Calculated properties

We ran r²SCAN+rVV10 on C₂₁H₁₃ClO [#2] and found that its calculated E_g^dir is 2.02 eV.
We ran DFT-HSE06 on KGdCO₃F₂ [#70] and found that its calculated E_g^dir is 6.86 eV.
When LiAgTeCl6 [P-31c] is calculated with r²SCAN+rVV10, the calculated E_g^dir is 2.58 eV and the calculated E_g^SOC is 2.22 eV.
When BC9N2Br2Cl5F2 [P-1] is calculated with DFT-HSE06, the calculated E_g^dir is 2.13 eV and the calculated E_g^SOC is 2.08 eV.
We ran DFT-HSE06 on NpUK₂S₆ [#14] and found that its calculated E_g^dir is 1.49 eV.
We ran DFT-HSE06 on AuYS₂ [#194] and found that its calculated E_g^dir is 3.00 eV, its calculated E_g^SOC is 2.42 eV and its calculated smallest direct gap including spin–orbit coupling (SOC) is 2.86 eV.
When FeBi₁₂O₂₀ [#23] is calculated with DFT-HSE06, the calculated E_g^dir is 1.90 eV and the calculated E_g^SOC is 1.82 eV.
We ran DFT-HSE06 on NpKCsO₄ [#107] and found that its calculated E_g^dir is 3.45 eV.
We ran DFT-HSE06 on Dy₂Te₅O₁₃ [#2] (remark: 4f levels left out) and found that its calculated E_g^dir is 4.27 eV, its calculated E_g^SOC is 4.15 eV and its calculated smallest direct gap including spin–orbit coupling (SOC) is 4.23 eV.
We ran DFT-HSE06 on C14H18CdO12S2 [P-1] and found that its calculated E_g^dir is 3.78 eV and its calculated E_g^SOC is 3.68 eV.
We ran DFT-HSE06 on CsLaGe2O6 [C2/c] and found that its calculated E_g^dir is 5.42 eV and its calculated E_g^SOC is 5.41 eV.
We ran DFT-HSE06 on CuAg₂CsS₂ [#12] and found that its calculated E_g^dir is 3.16 eV and its calculated E_g^SOC is 2.63 eV.
We ran DFT-HSE06 on EuAlTaO5 [C2/c] and found that its calculated E_g^dir is 1.75 eV.
When PaCs₂Br₆ [#225] is calculated with DFT-HSE06, the calculated E_g^dir is 3.30 eV.
When Fe₆Sr₄O₁₃ [#45] is calculated with DFT-HSE06, the calculated E_g^dir is 2.41 eV.
When KSnPS4 [P21/c] is calculated with DFT-HSE06, the calculated E_g^dir is 2.57 eV, the calculated E_g^SOC is 2.54 eV and the calculated smallest direct gap including spin–orbit coupling (SOC) is 2.55 eV.
We ran DFT-HSE06 on AlBiBa₂Se₅ [#36] and found that its calculated E_g^dir is 2.58 eV, its calculated E_g^SOC is 1.85 eV and its calculated smallest direct gap including spin–orbit coupling (SOC) is 2.03 eV.
We ran DFT-HSE06 on FeRbF₃ [#65] and found that its calculated E_g^dir is 4.14 eV.
We ran DFT-HSE06 on Y₂CeTl₃Te₆ [#12] and found that its calculated E_g^dir is 1.78 eV.
We ran DFT-HSE06 on YB3O6 [Ibam] and found that its calculated E_g^dir is 7.20 eV and its calculated E_g^SOC is 6.93 eV.
When ZnLiCsCl₄ [#11] is calculated with DFT-HSE06, the calculated E_g^dir is 5.85 eV and the calculated E_g^SOC is 5.85 eV.
We ran DFT-HSE06 on Rb2CuBr5 [I4mm] and found that its calculated E_g^dir is 0.96 eV and its calculated E_g^SOC is 0.88 eV.
We ran DFT-HSE06 on apatite-type Mn₃Ba₅O₁₂F and found that its calculated E_g^dir is 3.64 eV.
We ran r²SCAN+U on V₅CaO₇ [#11] and found that its calculated E_g^dir is 0.11 eV.